Task: estimate the r2SCAN on HSE06 geometries result for Mg replacing Hf complexed with Ti replacing Hf in ferroelectric orthorhombic hafnium dioxide (charge -1, spin 1/2, about C1 symmetry, nucleus: Hf with 7 O at 2.03 to 2.27 Å, 2.24 Å from the atom with the most spin) (remark: this charge is never the stable one; the electron may be partly the host's own; the isotropic part lacks core polarization).
Answer: isotropic ¹⁷⁷Hf hyperfine coupling a -16.1 MHz and axial ¹⁷⁷Hf hyperfine coupling b (A∥ = a + 2b) -0.64 MHz